Simulation summary

Formula & Symmetry & Case & Theory & Result \\
\hline
Sc2Rh4Cu2B & I4/mmm & - & PBEsol & D(E) averaged from about 0.4 eV below to about 0.4 eV above EF 0.377 states/eV per atom \\
Nb4BC & Fdd2 & - & MACE-MPA-0 (machine-learned potential) & formation energy from the elements -0.4 eV/atom \\
Ge5Si2C & Cmm2 & neutral Ge-on-C antisite, 32-atom cell & r2SCAN & mean outward relaxation of the nearest neighbours around the defect 0.371 Å; max. displacement of host atoms 0.395 Å \\
Co5Pd3 (11-20) surface & R3m & 3.9 Å thick & r2SCAN & D(E) averaged from about 0.2 eV below to about 0.2 eV above EF 0.866 states/eV per atom; spin polarisation near the Fermi level -59.27 %; maximum site-projected spin moment 2.230 Bohr magnetons \\